NaCuHf2Se5 [#63]; HSE06; calculated band gap 1.19 eV
Sc24In7AsS48 [#146]; r2SCANh; calculated band gap 2.25 eV
Ag3TeS [#14]; HSE06; calculated band gap 0.86 eV
MgP4O6Cl10 [#2]; HSE06; calculated band gap 5.49 eV